Computed values

| crystal | space group | functional | result |
|---|---|---|---|
| LiIn(CN2)2 | Pbcn | DFT (r2SCAN) | rms vibrational amplitude of Li in the a direction at 298 K 0.156 Å; rms displacement u_rms of Li along [010] at T = 298 K 0.152 Å; root-mean-square displacement of lithium along the c axis at 298 K 0.173 Å; rms vibrational amplitude of In in the a direction at 298 K 0.076 Å; rms displacement u_rms of In along [010] at T = 298 K 0.095 Å; root-mean-square displacement of indium along the c axis at 298 K 0.087 Å |
| post-perovskite CaSnO₃ | - | DFT (r2SCAN) | rms vibrational amplitude of Ca in the a direction at 298 K 0.069 Å; rms displacement u_rms of Ca along [010] at T = 298 K 0.074 Å; root-mean-square displacement of calcium along the c axis at 298 K 0.089 Å; rms vibrational amplitude of Sn in the a direction at 298 K 0.054 Å; rms displacement u_rms of Sn along [010] at T = 298 K 0.059 Å; root-mean-square displacement of tin along the c axis at 298 K 0.056 Å |
| FrK₄F₅ | C2/m | DFT (r2SCAN) | rms vibrational amplitude of Fr in the a direction at 298 K 0.142 Å; rms displacement u_rms of Fr along [010] at T = 298 K 0.122 Å; root-mean-square displacement of francium along the c axis at 298 K 0.134 Å; rms vibrational amplitude of K in the a direction at 298 K 0.132 Å; rms displacement u_rms of K along [010] at T = 298 K 0.131 Å; root-mean-square displacement of potassium along the c axis at 298 K 0.138 Å |
| CsIn₃O₅ | Pnma | DFT (r2SCAN) | rms vibrational amplitude of O in the a direction at 298 K 0.102 Å; rms displacement u_rms of O along [010] at T = 298 K 0.089 Å; root-mean-square displacement of oxygen along the c axis at 298 K 0.097 Å |
| TbAsSe | Pnma | DFT (r2SCAN) | rms vibrational amplitude of Tb in the a direction at 298 K 0.083 Å; rms displacement u_rms of Tb along [010] at T = 298 K 0.071 Å; root-mean-square displacement of terbium along the c axis at 298 K 0.072 Å; rms vibrational amplitude of As in the a direction at 298 K 0.085 Å; rms displacement u_rms of As along [010] at T = 298 K 0.084 Å; root-mean-square displacement of arsenic along the c axis at 298 K 0.082 Å |
| Mg₂Sn₃O₈ | P6₃mc | DFT (r2SCAN) | root-mean-square displacement of magnesium along the c axis at 298 K 0.084 Å; rms thermal displacement of Mg atoms normal to the c axis at 298 K 0.075 Å; root-mean-square displacement of tin along the c axis at 298 K 0.079 Å; rms thermal displacement of Sn atoms normal to the c axis at 298 K 0.054 Å; root-mean-square displacement of oxygen along the c axis at 298 K 0.085 Å; rms thermal displacement of O atoms normal to the c axis at 298 K 0.072 Å |
| KLiSe | P4/nmm | DFT (r2SCAN) | root-mean-square displacement of potassium along the c axis at 298 K 0.144 Å; rms thermal displacement of K atoms normal to the c axis at 298 K 0.137 Å; root-mean-square displacement of lithium along the c axis at 298 K 0.140 Å; rms thermal displacement of Li atoms normal to the c axis at 298 K 0.138 Å; root-mean-square displacement of selenium along the c axis at 298 K 0.121 Å; rms thermal displacement of Se atoms normal to the c axis at 298 K 0.108 Å |
| KTbGeS₄ | P2₁ | r2SCAN+rVV10 | rms vibrational amplitude of K in the a direction at 298 K 0.174 Å; rms displacement u_rms of K along [010] at T = 298 K 0.181 Å; root-mean-square displacement of potassium along the c axis at 298 K 0.126 Å; rms vibrational amplitude of Tb in the a direction at 298 K 0.093 Å; rms displacement u_rms of Tb along [010] at T = 298 K 0.103 Å; root-mean-square displacement of terbium along the c axis at 298 K 0.108 Å |